Simulation summary

compound; space group; case; functional; remark; isotropic hyperfine coupling constant of ⁶⁷Zn [MHz]; b(⁶⁷Zn) (hyperfine convention A∥ = a + 2b) [MHz]
wurtzite ZnO; P63mc; Ag on Zn's site next to a vacancy of Zn, charge 0, spin 1/2, about Cs symmetry, nucleus: Zn with 4 O at 1.94 to 2.01 Å, 2.01 Å from the atom with the most spin; PBEsol on HSE06 geometries; "not a gapped ground state in this method; the isotropic part lacks core polarization"; -12.9; -1.66